Formula & Space group & Case & Functional & Remark & Result \\
\hline
gas-phase adduct of BCl₃ with HN(CH₃)₂ preceding protonolysis to BCl₂N(CH₃)₂ and HCl & - & 2S+1 = 1 & ωB97M-V//ωB97X-D3(BJ) & not checked against measurements & enthalpy relative to the separated reactants at 298 K -134.7 kJ mol⁻¹ \\
single Mo adatom on α-cristobalite SiO2(101) with 2.4 OSiMe3 and 2.4 OH per nm² & - & before reaction with the surface & GGA-PBEsol & the same calculation in r2SCAN+rVV10 missed its lab check; an atom lies within the surface & E_b = E_slab + E_atom − E_slab+atom 0.25 eV \\
gas-phase dissociative ionization e⁻ + MoMeF → MoMe⁺ + F + 2 e⁻ & - & - & PBE0-D3(BJ)//ωB97X-D3(BJ) & not checked against measurements & thermochemical reaction threshold ΔE(0 K) 12.38 eV \\
gaseous Os2(C5HF6N2)2(CO)6 (C5HF6N2 has SMILES FC(F)(F)c1cc(C(F)(F)F)[n-]n1) & - & from the crystal with space group P-421m, 2 formula units per primitive cell & rev-vdW-DF2 & - & molecular dipole moment 1.15 D; lowest harmonic vibrational frequency 17 cm^-1; ⟨Os–C⟩ 1.921 angstrom; ⟨Os–N⟩ 2.137 angstrom; mean bridged Os-Os distance 2.785 Å \\
amorphous oxide with a metal composition of In:Ga:Zn = 3:1:2 & - & O atom (bonded to 2 In, 1 Ga and 1 Zn at 1.84 to 2.60 Å), quenched structure 4, no defects & LAK on r2SCAN geometries & such values missed their lab check; a learned potential made the glass & ¹⁷O quadrupolar coupling constant C_Q 4.04 MHz \\
Si & Fd-3m & ordered alloy with As on 1 of 32 Si sites, neutral Si31As cell of symmetry I-43m, in tension along [111], other stresses relaxed & GGA-PBEsol & not checked against measurements; earlier instabilities weren't tested & ideal tensile strength (first maximum of the true stress) 18.4 GPa; engineering tensile strain at peak stress 17.5 %; change in ideal tensile strength relative to the pure host -8.9 % \\
dissociation of gaseous CH₂OH⁻ into CH₂ and OH⁻ & - & parent molecule: hydroxymethyl radical & ωB97M-V//ωB97X-D3(BJ) & not checked against measurements; the ion is at best metastable & dissociation energy at 0 K 2.64 eV \\
O_i in a-In-Ga-Zn-O (In:Ga:Zn = 1:3:6) & - & at a site where it rests at charge 0 as a peroxide ion, with O bonded to Ga at 1.95 Å, Zn at 2.00 Å, Zn at 2.23 Å, and O bonded to In at 2.31 Å, In at 2.36 Å & DD-PBE0 & a learned potential made the glass; not checked against measurements, and a related check on crystals missed; one site in one model; includes a lasting rearrangement of the glass & charge-state transition level (0/2-) under the CBM 1.67 eV; charge-state transition level (0/2-) referenced to the VBM 1.99 eV \\